Computed values

formula	symmetry	case	functional	largest persistent d-electron local moment in the paramagnet [μB]	max. d-shell μ_inst [μB]
SrLaNiO4	I4mm	Si_Ni defect, 1 in 5	PBEsol+DMFT	1.042	1.488